Simulation summary

HSEsol run on Ga₃Al₂NP₄, (010) surface slab, thickness t ≈ 8 Å (ordered-cell indices), Sb substitution at the outermost P sites finished: calculated minimum direct energy gap = 1.644 eV
PBEsol run on Pd₃NiZn₂ (Cmmm, #65) finished: N(E) within ~0.4 eV of EF = 0.833 states/eV per atom, spin polarization around the Fermi energy = -26.63 %, isotropic shear modulus μ (Hill approximation) = 46.16 GPa, Young's modulus (Voigt–Reuss–Hill average) = 127.6 GPa, largest on-site spin moment = 0.300 μB, Poisson's ratio (Voigt–Reuss–Hill average) = 0.382
HSE06 run on Mo3PtSeS3Te4 (R3m) (remark: doubtful: it includes the strain energy of another functional's geometry) finished: ΔH_mix relative to Mo₃PtS₄Te₄ (R3m) and Mo₃PtSe₄Te₄ (R3m) = 10.91 meV/atom
GAM run on ordered In₀.₂₅Ga₀.₇₅Se (Pm3̄m, #221) (remark: doubtful) finished: isotropic shear modulus μ (Hill approximation) = 7.53 GPa, Young's modulus (Voigt–Reuss–Hill average) = 21.21 GPa, ΔH_mix relative to InSe (Fm3̄m) and GaSe (Fm3̄m) = 6.759 meV/atom, Poisson's ratio (Voigt–Reuss–Hill average) = 0.408